DFT results

1. AlAg2Pd2 [I4/mmm, #139], +3% shear deformation between [100] and [001]: EAM (force field) (remark: without LO-TO splitting) highest zone-center phonon 285 cm-1
2. Mg3CdSeTe3 [P3m1, #156]: DFT (r2SCAN) (remark: without LO-TO splitting) highest zone-center phonon 302 cm-1
3. IrLa2Ca [R3m, #160]: PET-OMat-S (machine-learned potential) (remark: without LO-TO splitting) highest zone-center phonon 133 cm-1
4. W2LaSi2C [P4/mmm, #123]: hybrid DFT (HSE06) (remark: without LO-TO splitting) highest zone-center phonon 609 cm-1
5. Al2Ga3InP6 [Pmm2, #25]: GFN1-xTB (tight binding) (remark: without LO-TO splitting) highest zone-center phonon 400 cm-1
6. CuAuPt4 [P4/mmm, #123]: DFT-PBEsol (remark: without LO-TO splitting) highest zone-center phonon 234 cm-1
7. In3GaAs3Bi [R3m]: DFT (r2SCAN) (remark: without LO-TO splitting) highest zone-center phonon 245 cm-1
8. vacancy-ordered double perovskite RuCs2Br6: DFT-PBEsol (remark: without LO-TO splitting) highest zone-center phonon 240 cm-1
9. CuSr [R-3m, #166], -2% [0001] uniaxial strain: hybrid DFT (HSE06) (remark: without LO-TO splitting) highest zone-center phonon 159 cm-1
10. SnNbS2Se2 [P-3m1, #164], biaxial ε∥ = -1.2%, (0001) plane: rVV10 (remark: without LO-TO splitting) highest zone-center phonon 344 cm-1
11. TiAuCuZn [F-43m]: HSEsol (remark: without LO-TO splitting) highest zone-center phonon 237 cm-1
12. Na2CsAs [Fm-3m, #225]: DFT-PBEsol (remark: without LO-TO splitting) highest zone-center phonon 140 cm-1
13. Zn4AsPN6 [Cm, #8], biaxial ε∥ = -1%, (010) plane: DFT-PBEsol (remark: without LO-TO splitting) highest zone-center phonon 945 cm-1
14. AgPd2Sc [P4/mmm, #123]: DFT (r2SCAN) (remark: without LO-TO splitting) highest zone-center phonon 210 cm-1
15. CdSiN2 [I-42d], +1.2% biaxial strain in the (001) plane: PET-MAD-S 1.6+D3(BJ) (machine-learned potential) (remark: without LO-TO splitting) highest zone-center phonon 919 cm-1
16. cubic Hf3N4 [I-43d]: DFT-PBEsol (remark: without LO-TO splitting) highest zone-center phonon 686 cm-1